First-principles data

With DFT-r2SCAN, we obtain for intermetallic TiVW2 (Immm) an average QTAIM atomic volume of Ti of 10.3 Å3, an average QTAIM atomic volume of V of 12.1 Å3 and an average QTAIM atomic volume of W of 19.6 Å3.